{"formula": "hydroxylated monoclinic HfO2(-111), with 2.3 terminal OH, 2.3 bridging OH and 2.3 H2O per nm²", "case": "surface O atom (bonded to 2 H and Hf; donating an H bond to O; 0.2 Å below the adsorbate-free surface's top heavy atom) beside intact adsorbed RuO4, coverage 0.76 per nm²", "xc": "r²SCAN on r²SCAN+rVV10 geometries", "remark": "a bond of the surface opens", "ground-state QTAIM charge of O [e]": -1.31, "atoms-in-molecules (AIM) charge on O with the core vacancy present and its charge counted [e]": -0.98}
{"formula": "clean (-111)-oriented monoclinic ZrO2 surface", "case": "surface O atom (bonded to 3 Zr, and to Zr of the adsorbate; 0.4 Å below the adsorbate-free surface's top heavy atom) beside intact adsorbed Zr(NMe2)4, areal coverage of 0.75 per square nanometer", "xc": "r²SCAN on r²SCAN+rVV10 geometries", "remark": "at best metastable, as a reacted form is lower", "ground-state QTAIM charge of O [e]": -1.39, "atoms-in-molecules (AIM) charge on O with the core vacancy present and its charge counted [e]": -0.85}
{"formula": "HfZrO4", "sg": "Pc, #7", "case": "defect pair of Mg replacing Hf and Si replacing Hf, polar orthorhombic phase, Hf and Zr in alternate (001) planes, charge -2, atom: O with 1 Si at 1.69 Å, 2 Zr at 2.15 to 2.33 Å and 1 Mg at 2.19 Å, 1.7 Å from the defect", "xc": "DFT (r2SCAN)", "O Bader charge q (ground state) [e]": -1.54, "O Bader charge variation ΔQ with respect to the perfect lattice [e]": -0.22}
{"formula": "low-cristobalite SiO2 (101) facet terminated by single silanols at 4.9/nm²", "case": "O atom (in C9H17N2O3Zr; bonded to C and O; accepting an H bond from O; one of 2 alike) of the adsorbed product of the step O-Zr(C5H5)(NMe2)2* + O3 → O-Zr(NMe2)2(C5H5O3)* (earlier: ZrCp(NMe2)3 binds at O-H and loses NMe2 as HNMe2), areal coverage of 0.61 per square nanometer", "xc": "r²SCAN on r²SCAN+rVV10 geometries", "remark": "the product may have lower forms; less sure, as electrons probably drifted into a level that the hole pulls down", "atoms-in-molecules (AIM) charge on O with the core vacancy present and its charge counted [e]": -0.34, "Bader electron gain ΔN of the adsorbate in response to core ionization (overestimates the transferred charge)": 0.10}
{"formula": "Al2O3(0001) (α phase, clean surface)", "case": "surface O atom (bonded to 3 Al, and to S of the adsorbate; level with the adsorbate-free surface's top heavy atom) beside intact adsorbed SF4, areal coverage of 0.73 per square nanometer", "xc": "r²SCAN on r²SCAN+rVV10 geometries", "remark": "partly dissociated, with a bond stretched by over 18%; at best metastable, as a reacted form is lower", "ground-state QTAIM charge of O [e]": -1.44, "atoms-in-molecules (AIM) charge on O with the core vacancy present and its charge counted [e]": -0.89}
{"formula": "(0001)-oriented hexagonal La2O3 with a hydroxylated surface carrying 10.0 OH sites per nm²", "case": "surface O atom (bonded to H and 2 La, and to Al of the adsorbate; donating an H bond to O; 0.2 Å above the adsorbate-free surface's top heavy atom) beside the adsorbed product of the step O-AlEt2* + H2O → O-AlEt(OH)* + C2H6 (earlier: AlEt3 monomer binds at O-H and loses Et as C2H6), areal coverage of 0.83 per square nanometer", "xc": "r²SCAN on r²SCAN+rVV10 geometries", "remark": "one of several forms of this termination; the surface is metastable, as it has a lower form; the product may have lower forms", "ground-state QTAIM charge of O [e]": -1.51}
{"formula": "Ge(100)-(2×1), with one Cl on each dimer atom", "case": "O atom (in O4Ru; bonded to Ru, and to Ge of the surface; one of 2 alike) of reacted RuO4 (inserted into a surface bond), coverage 0.78 per nm²", "xc": "r²SCAN on r²SCAN+rVV10 geometries", "remark": "other products may be lower", "ground-state QTAIM charge of O [e]": -1.01, "initial-state O 1s CLS range over like atoms (max − min) [eV]": 0.16}